Computed values

Formula & Space group & System & Functional & Remark & Excess energy over the bulk crystal (0 K, surplus atoms referred to Al metal) [eV/atom] & Excess energy per nominal surface area (0 K, surplus atoms referred to Al metal) [J/m²] \\
\hline
CuAl2 & I4/mcm & free-standing 0.99 nm thick (110) film, 9 atomic layers, both faces Al-terminated and cut 1.35 Å above the next Al layer & r²SCAN & not checked against measurements & 0.205 & 1.13 \\
cubic RhAl (rhodium aluminide) & Pm-3m & unsupported (100) film with a thickness of 1.04 nm, made, 7-layer slab, Al-terminated on both sides & PBEsol on rescaled r²SCAN geometries & not checked against measurements; the relaxation wasn't fully converged & 0.275 & 1.75 \\